First-principles data

Calculations on monoclinic Ca2HfSnO6 (#12) with DFT (LDA) yield an electron effective mass of 0.53 m₀.